First-principles data

monoclinic hafnia, complex of sulfur incorporated on the oxygen sublattice and titanium incorporated on the hafnium sublattice (S_{O}–Ti_{Hf}), charge +1, spin 1/2, on the O site with 3 Hf at a mean 2.08 Å, about C1 symmetry, nucleus: Hf with 6 O at 2.03 to 2.21 Å and 1 S at 2.87 Å, 2.87 Å from the atom with the most spin | DD-PBE0 on HSE06 geometries (remark: this charge is never the stable one; the isotropic part lacks core polarization) | A_iso(¹⁷⁷Hf) 10.1 MHz | dipolar ¹⁷⁷Hf hyperfine coupling constant T (A∥ = a_iso + 2T) 3.97 MHz